HSEsol gives D022-MgAl3 a density of states N(E) averaged over approximately EF ± 0.2 eV of 0.310 states/eV per atom and a Fermi velocity averaged over the Fermi surface of 14.24 10⁵ m/s.
DFT (r2SCAN) gives anti-CdCl2-type Y2C (+1.8% shear strain between [0001] and [11-20]) a density of states N(E) averaged over approximately EF ± 0.2 eV of 0.759 states/eV per atom, a Fermi velocity averaged over the Fermi surface of 2.257 10⁵ m/s, an E(ε) − E(0) of 0.361 meV per atom and a shear stress σs of 0.268 GPa.
r2SCAN+rVV10 predicts that L21 Ni2CuSn (+4.5% shear strain between [110] and [001]) has a density of states N(E) averaged over approximately EF ± 0.2 eV of 0.513 states/eV per atom, a Fermi velocity averaged over the Fermi surface of 6.457 10⁵ m/s, an E(ε) − E(0) of 8.284 meV per atom and a shear stress σs of 4.649 GPa.
DFT-PBEsol predicts that Ag4Si3 [I4mm] has a density of states N(E) averaged over approximately EF ± 0.2 eV of 0.343 states/eV per atom.
MS1 predicts that trigonal LaAuZnAs2 [P3m1] has a density of states N(E) averaged over approximately EF ± 0.2 eV of 0.059 states/eV per atom.
r2SCAN+rVV10 predicts that MoVGaC [P-3m1] has a density of states N(E) averaged over approximately EF ± 0.2 eV of 0.466 states/eV per atom.
WC predicts that cubic TiAl3N4 [Pm-3m] has a density of states N(E) averaged over approximately EF ± 0.2 eV of 0.170 states/eV per atom.
optB88-vdW predicts that orthorhombic Ti2Mo2CN [Imm2] has a density of states N(E) averaged over approximately EF ± 0.2 eV of 0.898 states/eV per atom.
AM05 predicts that cubic MoRu2Zn [Fm-3m] has a density of states N(E) averaged over approximately EF ± 0.2 eV of 0.257 states/eV per atom, a Fermi velocity averaged over the Fermi surface of 4.794 10⁵ m/s, a Voigt–Reuss–Hill shear modulus of 104.3 GPa, a Hill Young's modulus EH of 277.7 GPa, a C11 of 383.7 GPa and a C12 of 220.0 GPa.
optPBE-vdW predicts that hexagonal Ni3Pt [P63/mmc] has a density of states N(E) averaged over approximately EF ± 0.2 eV of 1.784 states/eV per atom, a spin polarization around the Fermi energy of -73.51 % and a largest local spin magnetic moment μ_spin of 0.664 μB.
WC predicts that tetragonal Ni4Cu3Zn [I4/mmm] (-1.6% biaxial strain in the (100) plane) (remark: doubtful: the average over energy may be far from the value at the Fermi level itself, and can even change the other way) has a density of states N(E) averaged over approximately EF ± 0.2 eV of 1.203 states/eV per atom.
DFT (r2SCAN) gives monoclinic CaLa2TiP4 [P2/m] a density of states N(E) averaged over approximately EF ± 0.2 eV of 0.158 states/eV per atom.
TM predicts that tetragonal Ni6SiSb [P4/mmm] has a density of states N(E) averaged over approximately EF ± 0.2 eV of 0.533 states/eV per atom.
DFT-PBEsol gives hexagonal Ti4GaSiC2 [P-6m2] (on the lattice of Ti4CdSiC2) a density of states N(E) averaged over approximately EF ± 0.2 eV of 0.392 states/eV per atom.
DFT-PBEsol predicts that orthorhombic V2MoSi [Ama2] has a density of states N(E) averaged over approximately EF ± 0.2 eV of 0.758 states/eV per atom.
HLE17 gives tetragonal TiNi6Ga [P4/mmm] (+1.8% shear strain between [100] and [001]) a density of states N(E) averaged over approximately EF ± 0.2 eV of 0.568 states/eV per atom.
vdW-DF2 predicts that hexagonal NbSn2 [P6422] has a density of states N(E) averaged over approximately EF ± 0.2 eV of 0.571 states/eV per atom.
AM05 predicts that tetragonal V2Ag5 [I4/mmm] (on the lattice of Ti2Ag5) has a density of states N(E) averaged over approximately EF ± 0.2 eV of 0.910 states/eV per atom.
DFT (LDA) gives tetragonal Ta2Ni [I4/mmm] (on the lattice of Ta2Pt) a density of states N(E) averaged over approximately EF ± 0.2 eV of 1.065 states/eV per atom and a Fermi velocity averaged over the Fermi surface of 3.569 10⁵ m/s.
AM05 predicts that tetragonal YScPt2 [P4/mmm] has a density of states N(E) averaged over approximately EF ± 0.2 eV of 0.608 states/eV per atom and a Fermi velocity averaged over the Fermi surface of 6.258 10⁵ m/s.
DFT (r2SCAN) predicts that orthorhombic Nb5Ni [Cmmm] (-1% uniaxial strain along [001]) has a density of states N(E) averaged over approximately EF ± 0.2 eV of 0.954 states/eV per atom, an E(ε) − E(0) of 1.055 meV per atom and a tension-positive uniaxial stress of -1.830 GPa.
MS1 gives 2H-NbS2 [P63/mmc] (-0.75% uniaxial strain along [1-100]) a density of states N(E) averaged over approximately EF ± 0.2 eV of 0.871 states/eV per atom.
DFT (LDA) predicts that Au3In2 [P-3m1] has a density of states N(E) averaged over approximately EF ± 0.2 eV of 0.289 states/eV per atom.
DFT (r2SCAN) gives tetragonal Ti2Fe [I4/mmm] (+1% biaxial strain in the (110) plane) a density of states N(E) averaged over approximately EF ± 0.2 eV of 1.087 states/eV per atom, a Fermi velocity averaged over the Fermi surface of 2.577 10⁵ m/s, an E(ε) − E(0) of 1.574 meV per atom and an average in-plane normal stress (+ tensile, − compressive) of 2.206 GPa.